HfMnNiRh in No. 216 by WC → density of electronic states g(E) within roughly 0.2 eV on either side of the Fermi level 0.828 states/eV per atom, average Fermi velocity 3.638 10⁵ m/s, spin polarization near the Fermi level -13.45 %, maximum atom-resolved spin moment 3.638 Bohr magnetons